Formula  Symmetry  Method  Result
Ga4CuIr3La2  P-4m2, No. 115  r2SCAN meta-GGA  interband contribution to ε2 at 3 eV 12; interband contribution to ε2 at 5 eV 7.5
Tl2Sr4N  I41/amd, No. 141  r2SCAN meta-GGA  interband contribution to ε2 at 0.5 eV 8.5; interband contribution to ε2 at 0.75 eV 13; interband contribution to ε2 at 1 eV 16; interband contribution to ε2 at 1.25 eV 16; interband contribution to ε2 at 1.5 eV 18; interband contribution to ε2 at 2 eV 17
Ga2Ni4Ca3  C2/m, No. 12  r2SCAN meta-GGA  interband contribution to ε2 at 3 eV 8.6; interband contribution to ε2 at 5 eV 3.7
Sc4GeC2S  P-6m2  r2SCAN meta-GGA  interband contribution to ε2 at 3 eV 9.6; interband contribution to ε2 at 5 eV 8.6
Sn4Pt2Ir  R-3m, No. 166  r2SCAN meta-GGA  interband contribution to ε2 at 3 eV 16; interband contribution to ε2 at 5 eV 8.3
La3As2Te  Immm, No. 71  r2SCAN+rVV10  interband contribution to ε2 at 0.5 eV 0.72; interband contribution to ε2 at 0.75 eV 0.35; interband contribution to ε2 at 1 eV 0.21; interband contribution to ε2 at 1.25 eV 0.15; interband contribution to ε2 at 1.5 eV 0.12; interband contribution to ε2 at 2 eV 5.0
TaNi4Ag  F-43m  r2SCAN meta-GGA  interband contribution to ε2 at 0.5 eV 118; interband contribution to ε2 at 0.75 eV 85; interband contribution to ε2 at 1 eV 47; interband contribution to ε2 at 1.25 eV 49; interband contribution to ε2 at 1.5 eV 40; interband contribution to ε2 at 2 eV 20
Ag2PdMg5  Pbam, No. 55  r2SCAN meta-GGA  interband contribution to ε2 at 3 eV 5.5; interband contribution to ε2 at 5 eV 2.0
AuPd4Ca5  P4/mmm, No. 123  r2SCAN meta-GGA  interband contribution to ε2 at 3 eV 4.7; interband contribution to ε2 at 5 eV 3.6
GaAg2MgSr  Imm2, No. 44  r2SCAN meta-GGA  interband contribution to ε2 at 0.5 eV 66; interband contribution to ε2 at 0.75 eV 26; interband contribution to ε2 at 1 eV 30; interband contribution to ε2 at 1.25 eV 23; interband contribution to ε2 at 1.5 eV 22; interband contribution to ε2 at 2 eV 10
La8NiIr3Au4  R-3m  r2SCAN meta-GGA  interband contribution to ε2 at 0.5 eV 49; interband contribution to ε2 at 0.75 eV 20; interband contribution to ε2 at 1 eV 22; interband contribution to ε2 at 1.25 eV 28; interband contribution to ε2 at 1.5 eV 32; interband contribution to ε2 at 2 eV 14
Rh5TaTi4  P4/mmm, No. 123  r2SCAN meta-GGA  interband contribution to ε2 at 0.5 eV 93; interband contribution to ε2 at 0.75 eV 47; interband contribution to ε2 at 1 eV 38; interband contribution to ε2 at 1.25 eV 32; interband contribution to ε2 at 1.5 eV 31; interband contribution to ε2 at 2 eV 22
Al2RhNi  Pmma, No. 51  r2SCAN meta-GGA  interband contribution to ε2 at 0.5 eV 55; interband contribution to ε2 at 0.75 eV 30; interband contribution to ε2 at 1 eV 35; interband contribution to ε2 at 1.25 eV 25; interband contribution to ε2 at 1.5 eV 16; interband contribution to ε2 at 2 eV 11
MgSc5Sb6  C2/m, No. 12  r2SCAN+rVV10  interband contribution to ε2 at 3 eV 14; interband contribution to ε2 at 5 eV 7.5
In2Ag4MgCa  R-3m, No. 166  r2SCAN meta-GGA  interband contribution to ε2 at 0.5 eV 61; interband contribution to ε2 at 0.75 eV 29; interband contribution to ε2 at 1 eV 22; interband contribution to ε2 at 1.25 eV 25; interband contribution to ε2 at 1.5 eV 22; interband contribution to ε2 at 2 eV 20
Zr6BBi2  P-62m, No. 189  r2SCAN meta-GGA  interband contribution to ε2 at 3 eV 15; interband contribution to ε2 at 5 eV 9.5